Simulation summary

Crystal  Space group  System  Theory  Remark  Result
Al  Fm-3m  in shear on (001) along [110], other stresses relaxed  RPBE  past the first instability in r2SCAN  true (Cauchy) shear stress when sheared by 21% 4.67 GPa; true (Cauchy) shear stress when sheared by 24.5% 4.62 GPa; true (Cauchy) shear stress when sheared by 28% 4.35 GPa
Ne + Rh system (two neutral atoms in free space)  -  most stable electronic state found, plus sign indicates excess positive charge on the Rh side  scalar-relativistic r2SCAN  -  dipole moment at a separation of 1.1 Å -3.14 D; dipole moment at a separation of 1.2 Å -2.50 D; dipole moment at a separation of 1.3 Å -1.89 D; dipole moment at a separation of 1.4 Å -2.03 D; dipole moment at a separation of 1.5 Å -1.58 D; dipole moment at a separation of 1.6 Å -1.08 D
bond scission in SiH₂Cl* yielding SiHCl* + H* on hexagonal MoSi₂(101̄1) terminated by Si atoms  -  -  r2SCAN+rVV10//rev-vdW-DF2  the same calculation in rev-vdW-DF2 missed its lab check; a pose with a barely broken bond is lower; no saddle, as the path falls straight to the products; the top lies below the separated reactants or products  energy barrier of the proposed pathway from the adsorbed reactant -0.10 eV
bare wz-ZnO(101̄0) surface  -  reaction HfCl4 → HfCl3* + Cl* (dissociative adsorption), surface cell area 1.34 nm²  RPBE//r2SCAN+rVV10  not checked against measurements  E_ads of the unreacted molecule (negative = bound) -1.89 eV; energy of reaction, from isolated reactants to product -1.87 eV
amorphous InGaZnO₄ with a low mass density of 5.24 g cm⁻³  -  O atom (bonded to 1 In and 3 Zn; 2.56 Å from the defect) at interstitial H (charge -1; as a hydroxyl; nearest metals In at 2.4 Å, In at 2.5 Å, Zn at 2.6 Å, Zn at 2.8 Å and Ga at 3.1 Å)  LAK on r2SCAN geometries  such values missed their lab check; a learned potential made the glass; metals trap two of the electrons, and in HSE06 such forms are almost never as stable as charge +1; includes a lasting rearrangement of the glass; the sign means little, as η is near 1  ¹⁷O quadrupole coupling C_Q (eQV_zz/h) -1.28 MHz
substitutional Fe on an Ga site near the amorphous Al₂O₃/amorphous InGaZnO₄ interface  -  2.3 Å into the a-InGaZnO₄ from interface 1  HISS  one site in one model; the same calculation in HSE06 missed its lab check  +1/0 CTL referenced to the VBM of amorphous InGaZnO₄ 1.36 eV
gas-phase reaction SiI3CH2CHCH2 → CH2CHCH2 + SiI3  -  -  ωB97M-V//PBE0-D3(BJ)  not checked against measurements  reaction enthalpy at 298 K 292.2 kJ mol⁻¹
gaseous SiF4(thf)  -  name: tetrafluoro(tetrahydrofuran)silicon  ωB97X-D3(BJ)  -  Si Hirshfeld charge 0.59 e; Hirshfeld q_min(F) -0.22 e; highest net charge on an individual fluorine atom from Hirshfeld population analysis -0.19 e; Hirshfeld charge on the tetrahydrofuran ligand 0.20 e
amorphous In-Ga-Zn oxide (In:Ga:Zn = 1:1:4)  -  O atom (bonded to 2 Ga and 1 Zn; 2.79 Å from the defect) at an O vacancy holding one H (charge +1; as H on metal; the missing O was bonded to 1 Ga and 2 Zn; nearest metals Ga at 1.7 Å, Zn at 1.9 Å, Zn at 2.9 Å, Ga at 3.4 Å and Zn at 3.4 Å)  HSE06 on r2SCAN geometries  such values missed their lab check; a learned potential made the glass  ¹⁷O quadrupole coupling C_Q (eQV_zz/h) 5.22 MHz
gaseous AsCl2(NMe2)  -  -  PBE0-D3(BJ)  -  electric dipole moment 3.07 D; highest occupied molecular orbital (HOMO) energy -7.31 eV; computed E_gap (HOMO-LUMO) 6.01 eV; zero-point vibrational energy 223.6 kJ mol⁻¹; standard molar entropy at 298 K 396 J/(mol K); harmonic wavenumber of the strongest infrared band 976 cm⁻¹
3C-carborundum  F4̄3m  N interstitial, 3C polytype, charge +2, C2v symmetry, local vibrational mode: the only one, mainly a stretch of C-N  DFT (r2SCAN)  -  harmonic frequency 1535 cm⁻¹; localised-mode wavenumber in the harmonic approximation for ¹⁵N rather than ¹⁴N on the defect's N site 1511 cm⁻¹; harmonic wavenumber for ¹²C → ¹³C isotopic substitution at a site 1.27 Å from the N atom of the defect 1504 cm⁻¹
α-quartz silicon dioxide  -  O–Ge defect pair (Oᵢ–Ge_Si), q = -1, S = 1/2, approximately C1 symmetry  PBEsol on HSE06 geometries  -  total germanium spin population -0.01 electrons; total oxygen spin population 1.02 electrons; total silicon spin population -0.01 electrons
the reaction cyclo[CCH2CH(O)CHCHCH]* + O* → cyclo[CCHCH(O)CHCHCH]* + OH* on Mo(110)  -  -  rev-vdW-DF2  -  length of the breaking C-H bond in the transition state 1.65 angstrom; dTS(H-O), forming bond 1.22 angstrom; magnitude of the TS imaginary frequency with the slab atoms held fixed 1332 cm⁻¹; q_ads(TS), net Bader charge -2.70 e; zero-point energy contribution to the forward activation barrier -0.19 eV
a-InGaO (In:Ga = 3:1)  -  O atom (bonded to 3 In at 2.05 to 2.15 Å), pristine structure from quench run 1  HSE06 on r2SCAN geometries  such values missed their lab check; a learned potential made the glass  ¹⁷O quadrupole coupling C_Q (eQV_zz/h) 3.49 MHz
the reaction HN(CH3)2* → CH3NHCH2* + H* on Rh(111)  -  -  RPBE//rev-vdW-DF2  not checked against measurements  energy change of the surface reaction, each species adsorbed on its own 0.02 eV
Mo atom dissolved interstitially in amorphous TiSi  -  largest interstitial voids as initial sites, relaxed, arithmetic mean over sites  RPBE on r2SCAN geometries  not checked against measurements; a learned potential made the glass  formation energy with μ_Mo = E(bulk Mo) 0.06 eV